DFT results

Within r²SCAN, Ni3In4 (C2/m) is found to have a stiffness coefficient c46 of 14.4 GPa. orthorhombic Ti4Ru3Ir (Pmmm) was studied in r²SCAN, where its density of states at the Fermi level with spin-orbit coupling equals 0.36 per eV per atom and its atomization energy per atom with SOC equals 6.27 eV per atom.